Calculated properties

Ni growth on Ni(111) by thermal ALD, half-cycle A: NiCl2, half-cycle B: (CH3)2NNH2, doses: 10 Pa for 2 s then 100 Pa for 10 s, with 5 s purges / a mean-field microkinetic model on RPBE//rev-vdW-DF2 (worse than guessing on published processes) (remark: this model missed its lab check; growth may be false or begin too cold, as the functionals may put it too far downhill; no growth of Ni) / net Ni growth per cycle (100 °C) 0.00 atoms/nm² / net Ni growth per cycle (200 °C) 0.00 atoms/nm² / net Ni growth per cycle (300 °C) 0.00 atoms/nm² / net Ni growth per cycle (400 °C) 0.028 atoms/nm²
CpNiNO/AlH(CH3)2 thermal ALD process for NiAl on Al/Ni-terminated NiAl(110), doses: 10 Pa for 2 s then 100 Pa for 10 s, with 5 s purges / a mean-field microkinetic model on optB88-vdW//rev-vdW-DF2 (worse than guessing on published processes) (remark: this model missed its lab check; the model has no sink for the precursor's carbon, so any that stays limits growth; saturation is unsure, as dense layers rebuild the surface; the cycles deposit an excess of the co-reactant's metal, with solid Al2O3 favoured; the co-reactant alone keeps depositing its own metal; not yet steady) / net Ni growth per cycle (400 °C) 0.041 atoms/nm²
thermal ALD of NiSi on Ni/Si-terminated NiSi(010) (axes b < a < c) from Ni(dmap)2, then Si2H6, doses: 10 Pa for 2 s then 100 Pa for 10 s, with 5 s purges, dmap: 1-dimethylamino-2-propoxide / a mean-field microkinetic model on rev-vdW-DF2 (worse than guessing on published processes) (remark: this model missed its lab check; growth from the precursor alone may be false; the precursor already loosens a ligand as it lands; the model has no sink for the precursor's carbon, so any that stays limits growth; saturation is unsure, as dense layers rebuild the surface; by-products leave only because the model's crowding weakens their binding; unlimited, CVD-like growth from an endless supply of gas, off the film's composition, with solid C favoured) / net Ni growth per cycle (400 °C) 200 atoms/nm² / net Si growth per cycle (400 °C) 400 atoms/nm²